interstitial O near the interface of amorphous Al2O3 on amorphous InGaZnO4, 0.8 Å into the amorphous InGaZnO4 from interface 1, bonded to 1 O at charge +2, bonded to 1 Al + 1 Ga + 1 Zn at charge -2; HISS (remark: one site in one model; the same calculation in HSE06 missed its lab check); thermodynamic transition level ε(+2/+1) relative to the valence band maximum of amorphous InGaZnO₄ 1.53 eV
O vacancy with an extra NH near the interface between amorphous InGaZnO₄ and its amorphous SiO₂ overlayer (structural model 2), 0.5 angstroms inside the InGaZnO₄ (amorphous) from interface 2; hybrid DFT (HSE06) (remark: one site in one model; a metastable level; the passivant doesn't stay bonded at the defect; this method missed its lab check); thermodynamic transition level ε(+2/+1) relative to the valence band maximum of amorphous InGaZnO₄ 1.35 eV
an O vacancy near the interface of amorphous HfO2 on amorphous InGaZnO4, 0.7 Å into the amorphous InGaZnO4 from interface 1, at a site bonded to 1 Hf + 1 In + 1 Zn; HISS (remark: one site in one model; a metastable level in HSE06; the glass itself may hold the carrier; a nearby site is lower; a lower state of another sort isn't counted; the same calculation in HSE06 missed its lab check); thermodynamic transition level ε(+1/0) relative to the valence band maximum of amorphous InGaZnO₄ 2.76 eV